the reaction of adsorbed HCOOH with adsorbed F to give adsorbed HCOO and adsorbed HF on Rh(111) pre-covered with 9.9 F atoms per nm² (1.01 nm² cell) was studied in r2SCAN+rVV10//rev-vdW-DF2 (remark: the same calculation in rev-vdW-DF2 missed its lab check on clean surfaces' barriers; only an estimate, as no saddle converged; the slab's lower magnetic state isn't used; the clean surface's value is doubtful; it binds differently on the clean surface), where its energy of the transition state less that on the clean surface, both relative to the gas equals 0.80 eV.
Within r2SCAN+rVV10//rev-vdW-DF2, MoO2F2(a) → MoOF2(a) + O(a) on the Mo(110) surface with a preadsorbed silicon density of 10.7 atoms/nm² (1.12 nm² cell) (remark: the same calculation in rev-vdW-DF2 missed its lab check on clean surfaces' barriers; the barrier may be too high, as the path starts above the reactants' lowest state; the clean surface was searched harder than the layer) is found to have an energy of the transition state less that on the clean surface, both relative to the gas of 2.64 eV.